Relaxed structures from a DFT study of Cu(hfac)2 adsorbed on Al-terminated θ-CuAl2(001) precovered with 10.9 H per nm²

They can include metastable forms and reference structures, such as a clean host or a free molecule. Learned potentials proposed many of the starting structures, and made any amorphous part.

A slab (Al80C10Cu31F12H22O4), relaxed in rev-vdW-DF2 with the first 60 atoms held:
159
Lattice="13.5152 0 0 0 13.5152 0 0 0 25" pbc="T T F"
Al 2.275 0.068 6
Al 5.474 0.428 6
Al 13.447 2.275 6
Al 3.131 2.635 6
Al 7.681 2.771 6
Al 10.88 3.131 6
Al 5.338 4.978 6
Al 8.537 5.338 6
Al 13.087 5.474 6
Al 2.771 5.834 6
Al 10.744 7.681 6
Al 0.428 8.041 6
Al 4.978 8.177 6
Al 8.177 8.537 6
Al 2.635 10.384 6
Al 5.834 10.744 6
Al 10.384 10.88 6
Al 0.068 11.24 6
Al 8.041 13.087 6
Al 11.24 13.447 6
Cu 0 0 7.218
Cu 9.461 1.352 7.218
Cu 5.406 2.703 7.218
Cu 1.352 4.055 7.218
Cu 10.812 5.406 7.218
Cu 6.758 6.758 7.218
Cu 2.703 8.109 7.218
Cu 12.164 9.461 7.218
Cu 8.109 10.812 7.218
Cu 4.055 12.164 7.218
Al 3.987 0.924 8.435
Al 7.186 1.284 8.435
Al 11.736 1.419 8.435
Al 1.419 1.779 8.435
Al 9.393 3.627 8.435
Al 12.591 3.987 8.435
Al 3.627 4.122 8.435
Al 6.826 4.482 8.435
Al 1.284 6.33 8.435
Al 4.482 6.69 8.435
Al 9.033 6.826 8.435
Al 12.232 7.186 8.435
Al 6.69 9.033 8.435
Al 9.889 9.393 8.435
Al 0.924 9.529 8.435
Al 4.122 9.889 8.435
Al 12.096 11.736 8.435
Al 1.779 12.096 8.435
Al 6.33 12.232 8.435
Al 9.529 12.591 8.435
Cu 0 0 9.653
Cu 9.461 1.352 9.653
Cu 5.406 2.703 9.653
Cu 1.352 4.055 9.653
Cu 10.812 5.406 9.653
Cu 6.758 6.758 9.653
Cu 2.703 8.109 9.653
Cu 12.164 9.461 9.653
Cu 8.109 10.812 9.653
Cu 4.055 12.164 9.653
Al 10.431 10.968 10.633
Al 13.389 2.308 10.674
Al 7.936 13.098 10.715
Al 5.471 0.459 10.825
Al 5.235 5.025 10.751
Al 2.752 5.873 10.793
Al 10.678 7.648 10.819
Al 0.423 7.912 10.786
Al 8.153 8.539 10.84
Al 5.859 10.731 10.808
Al 11.325 13.463 10.832
Al 2.27 0.088 10.867
Al 3.105 2.662 10.854
Al 10.877 3.115 10.852
Al 8.521 5.28 10.858
Al 13.08 5.382 10.881
Al 5.016 8.187 10.861
Al 2.676 10.393 10.869
Al 0.075 11.243 10.874
Al 7.633 2.627 10.957
Cu 9.522 1.266 12.08
Cu 5.32 2.744 12.108
Cu 1.428 4.172 12.147
Cu 2.826 8.139 12.125
Cu 12.224 9.357 12.087
Cu 8.107 10.822 12.073
Cu 4.077 12.168 12.115
Cu 0.042 13.475 12.107
Cu 10.789 5.322 12.165
Cu 6.837 6.814 12.18
Al 9.735 12.44 12.782
Al 6.804 4.48 12.901
Al 9.921 9.396 12.871
Al 0.992 9.518 12.942
Al 1.221 1.903 12.983
Al 12.367 7.021 12.97
Al 3.899 0.91 13.071
Al 11.852 1.55 13.081
Al 9.449 3.38 13.212
Al 12.764 3.956 13.302
H 9.159 0.5 13.441
Al 3.553 3.87 13.437
Al 1.958 6.255 13.393
Al 9.085 6.589 13.399
Al 4.739 7.021 13.427
Al 7.016 9.033 13.415
H 11.563 9.895 13.439
Al 1.846 12.33 13.36
H 6.917 0.198 13.452
Al 3.89 9.93 13.452
H 4.761 11.796 13.484
Al 6.577 12.052 13.481
H 3.686 5.631 13.872
H 5.53 9.638 13.887
H 1.153 10.86 13.903
H 10.856 12.058 13.95
H 2.551 1.52 13.987
H 7.924 3.85 13.954
Al 6.258 1.622 14.077
Al 12.445 12.693 14.142
O 9.427 8.266 14.246
H 11.712 0.695 14.606
H 4.8 0.767 14.55
O 13.04 6.764 14.56
Cu 10.727 4.744 14.682
H 10.034 3.218 14.818
H 2.158 12.891 14.834
H 4.859 7.532 14.946
H 3.349 10.268 14.914
H 3.632 3.433 14.983
O 8.918 5.816 15.032
H 6.5 11.716 15.041
O 12.685 4.097 15.111
C 0.828 6.59 15.101
C 8.253 8.709 15.07
F 0.894 8.992 15.191
F 9.341 10.85 15.309
H 7.016 2.023 15.406
H 12.929 11.904 15.43
C 1.133 7.823 15.933
C 0.192 4.322 15.974
C 0.976 5.41 15.991
C 8.079 6.358 15.952
C 7.727 7.649 15.965
C 8.782 9.802 15.997
F 0.724 2.019 16.134
F 6.475 4.629 16.181
F 2.411 7.877 16.343
H 1.807 5.433 16.698
H 6.985 7.985 16.69
F 9.767 9.344 16.808
F 7.806 10.3 16.774
C 0.421 3.139 16.881
C 7.434 5.344 16.861
F 0.341 7.951 17.014
F 8.334 4.446 17.321
F 12.823 2.829 17.586
F 1.433 3.322 17.747
F 6.82 5.911 17.917

A slab (Al80C10Cu31F12H22O4, net moment 0.9 μB), relaxed in rev-vdW-DF2 with the first 60 atoms held:
159
Lattice="13.5152 0 0 0 13.5152 0 0 0 30" pbc="T T F"
Al 2.275 0.068 6
Al 5.474 0.428 6
Al 13.447 2.275 6
Al 3.131 2.635 6
Al 7.681 2.771 6
Al 10.88 3.131 6
Al 5.338 4.978 6
Al 8.537 5.338 6
Al 13.087 5.474 6
Al 2.771 5.834 6
Al 10.744 7.681 6
Al 0.428 8.041 6
Al 4.978 8.177 6
Al 8.177 8.537 6
Al 2.635 10.384 6
Al 5.834 10.744 6
Al 10.384 10.88 6
Al 0.068 11.24 6
Al 8.041 13.087 6
Al 11.24 13.447 6
Cu 0 0 7.218
Cu 9.461 1.352 7.218
Cu 5.406 2.703 7.218
Cu 1.352 4.055 7.218
Cu 10.812 5.406 7.218
Cu 6.758 6.758 7.218
Cu 2.703 8.109 7.218
Cu 12.164 9.461 7.218
Cu 8.109 10.812 7.218
Cu 4.055 12.164 7.218
Al 3.987 0.924 8.435
Al 7.186 1.284 8.435
Al 11.736 1.419 8.435
Al 1.419 1.779 8.435
Al 9.393 3.627 8.435
Al 12.591 3.987 8.435
Al 3.627 4.122 8.435
Al 6.826 4.482 8.435
Al 1.284 6.33 8.435
Al 4.482 6.69 8.435
Al 9.033 6.826 8.435
Al 12.232 7.186 8.435
Al 6.69 9.033 8.435
Al 9.889 9.393 8.435
Al 0.924 9.529 8.435
Al 4.122 9.889 8.435
Al 12.096 11.736 8.435
Al 1.779 12.096 8.435
Al 6.33 12.232 8.435
Al 9.529 12.591 8.435
Cu 0 0 9.653
Cu 9.461 1.352 9.653
Cu 5.406 2.703 9.653
Cu 1.352 4.055 9.653
Cu 10.812 5.406 9.653
Cu 6.758 6.758 9.653
Cu 2.703 8.109 9.653
Cu 12.164 9.461 9.653
Cu 8.109 10.812 9.653
Cu 4.055 12.164 9.653
Al 5.562 0.415 10.728
Al 3.087 2.556 10.727
Al 10.967 3.119 10.728
Al 8.495 5.259 10.729
Al 2.858 5.821 10.729
Al 0.385 7.96 10.73
Al 8.267 8.523 10.729
Al 5.793 10.668 10.728
Al 0.156 11.227 10.728
Al 11.196 13.368 10.728
Al 2.244 0.023 10.883
Al 13.501 2.275 10.882
Al 7.651 2.726 10.885
Al 5.389 4.978 10.879
Al 13.058 5.428 10.887
Al 10.799 7.68 10.885
Al 4.951 8.137 10.875
Al 2.689 10.386 10.881
Al 10.354 10.834 10.883
Al 8.096 13.088 10.881
Cu 0.041 0.046 12.136
Cu 9.402 1.347 12.139
Cu 5.446 2.747 12.135
Cu 1.295 4.05 12.14
Cu 10.856 5.453 12.142
Cu 6.705 6.754 12.133
Cu 2.742 8.16 12.134
Cu 12.106 9.455 12.14
Cu 8.152 10.86 12.138
Cu 3.997 12.158 12.14
Al 3.927 1.012 12.867
Al 11.702 1.52 12.869
Al 9.338 3.714 12.871
Al 3.591 4.215 12.875
Al 1.236 6.415 12.876
Al 8.999 6.921 12.878
Al 6.636 9.12 12.866
Al 0.889 9.629 12.869
Al 12.037 11.823 12.866
Al 6.297 12.333 12.868
Al 4.525 6.974 13.441
Al 7.228 1.568 13.482
Al 1.17 1.916 13.479
Al 12.639 4.27 13.486
Al 6.584 4.62 13.461
Al 11.988 7.323 13.484
Al 9.93 9.674 13.481
Al 3.877 10.025 13.481
Al 1.821 12.379 13.476
Al 9.283 12.731 13.479
H 2.815 1.486 14.027
H 11.987 2.699 14.023
H 8.219 4.181 14.027
H 3.905 5.411 14.004
H 0.117 6.885 14.029
H 9.289 8.101 14.028
H 5.526 9.599 14.023
H 1.187 10.803 14.024
H 10.925 12.291 14.025
H 6.586 13.508 14.024
H 6.022 4.779 14.948
H 4.696 7.548 14.926
H 0.618 2.099 14.969
H 7.37 2.11 14.983
H 12.792 4.82 14.981
H 11.454 7.528 14.979
H 3.351 10.216 14.981
H 10.081 10.221 14.977
H 1.978 12.926 14.973
H 8.749 12.938 14.974
F 2.419 4.204 16.143
F 2.452 6.371 16.454
F 7.128 7.052 16.599
H 4.864 6.385 16.698
F 8.264 5.214 16.919
C 2.485 5.178 17.101
C 4.933 5.66 17.505
C 7.434 6.101 17.515
C 3.783 4.979 17.918
F 1.392 5.084 17.86
C 6.183 5.375 18.064
F 8.109 6.697 18.515
O 3.666 4.133 18.853
O 6.459 4.541 18.978
Cu 5.167 3.384 19.84
F 7.847 13.144 19.85
O 6.614 2.194 20.335
C 6.456 1.141 21.021
O 3.902 2.542 21.029
C 7.71 0.239 21.052
F 8.818 0.959 21.286
C 5.305 0.717 21.692
C 4.123 1.463 21.655
F 1.775 1.075 21.775
F 7.628 12.788 21.995
H 5.329 13.306 22.258
C 2.912 0.978 22.484
F 3.048 13.208 22.884
F 2.788 1.745 23.593

A slab (Al80Cu30H20), relaxed in rev-vdW-DF2 with the first 60 atoms held:
130
Lattice="13.5152 0 0 0 13.5152 0 0 0 25" pbc="T T F"
Al 2.275 0.068 6
Al 5.474 0.428 6
Al 13.447 2.275 6
Al 3.131 2.635 6
Al 7.681 2.771 6
Al 10.88 3.131 6
Al 5.338 4.978 6
Al 8.537 5.338 6
Al 13.087 5.474 6
Al 2.771 5.834 6
Al 10.744 7.681 6
Al 0.428 8.041 6
Al 4.978 8.177 6
Al 8.177 8.537 6
Al 2.635 10.384 6
Al 5.834 10.744 6
Al 10.384 10.88 6
Al 0.068 11.24 6
Al 8.041 13.087 6
Al 11.24 13.447 6
Cu 0 0 7.218
Cu 9.461 1.352 7.218
Cu 5.406 2.703 7.218
Cu 1.352 4.055 7.218
Cu 10.812 5.406 7.218
Cu 6.758 6.758 7.218
Cu 2.703 8.109 7.218
Cu 12.164 9.461 7.218
Cu 8.109 10.812 7.218
Cu 4.055 12.164 7.218
Al 3.987 0.924 8.435
Al 7.186 1.284 8.435
Al 11.736 1.419 8.435
Al 1.419 1.779 8.435
Al 9.393 3.627 8.435
Al 12.591 3.987 8.435
Al 3.627 4.122 8.435
Al 6.826 4.482 8.435
Al 1.284 6.33 8.435
Al 4.482 6.69 8.435
Al 9.033 6.826 8.435
Al 12.232 7.186 8.435
Al 6.69 9.033 8.435
Al 9.889 9.393 8.435
Al 0.924 9.529 8.435
Al 4.122 9.889 8.435
Al 12.096 11.736 8.435
Al 1.779 12.096 8.435
Al 6.33 12.232 8.435
Al 9.529 12.591 8.435
Cu 0 0 9.653
Cu 9.461 1.352 9.653
Cu 5.406 2.703 9.653
Cu 1.352 4.055 9.653
Cu 10.812 5.406 9.653
Cu 6.758 6.758 9.653
Cu 2.703 8.109 9.653
Cu 12.164 9.461 9.653
Cu 8.109 10.812 9.653
Cu 4.055 12.164 9.653
Al 13.369 2.305 10.697
Al 0.412 7.95 10.741
Al 8.244 8.505 10.697
Al 5.536 0.411 10.829
Al 5.262 4.997 10.777
Al 8.53 5.254 10.797
Al 13.082 5.415 10.816
Al 2.797 5.854 10.821
Al 10.759 7.642 10.834
Al 10.391 10.937 10.773
Al 2.274 0.065 10.864
Al 3.14 2.643 10.869
Al 7.652 2.644 10.886
Al 10.836 3.137 10.885
Al 4.979 8.176 10.873
Al 2.638 10.402 10.865
Al 5.835 10.763 10.878
Al 13.511 11.259 10.927
Al 8.095 13.091 10.883
Al 11.281 13.435 10.937
Cu 9.581 1.312 12.14
Cu 5.372 2.711 12.118
Cu 1.43 4.1 12.107
Cu 6.745 6.738 12.101
Cu 2.788 8.115 12.136
Cu 12.156 9.388 12.101
Cu 8.126 10.895 12.121
Cu 4.077 12.139 12.133
Cu 0.042 13.465 12.124
Cu 10.76 5.317 12.156
Al 6.93 4.444 12.871
Al 6.771 9.031 12.921
Al 0.942 9.503 12.904
Al 1.276 1.853 12.982
Al 9.056 6.905 13.045
Al 3.996 0.839 13.127
Al 12.662 3.914 13.074
Al 1.289 6.375 13.074
Al 12.318 7.028 13.053
Al 9.781 9.368 13.059
Al 11.85 1.449 13.236
H 8.612 2.005 13.2
Al 3.532 3.886 13.426
Al 3.933 9.968 13.436
Al 6.27 12.075 13.418
Al 1.883 12.257 13.409
Al 9.326 12.681 13.419
Al 9.701 3.522 13.538
Al 4.628 6.98 13.455
H 11.482 9.802 13.496
H 6.951 0.162 13.563
H 10.847 11.91 13.632
H 4.097 5.422 13.758
H 2.577 1.396 13.986
H 8.09 4.174 14.045
H 5.56 9.473 13.986
H 1.251 10.693 14.02
Al 12.38 12.469 14.034
Al 6.341 1.645 14.103
H 4.868 0.824 14.621
H 11.744 0.483 14.672
H 3.48 3.353 14.943
H 3.397 10.188 14.928
H 2.007 12.823 14.907
H 8.894 12.931 14.939
H 4.779 7.45 14.981
H 6.091 11.657 14.952
H 10.169 3.281 15.052
H 12.875 11.64 15.295
H 7.004 2.213 15.427
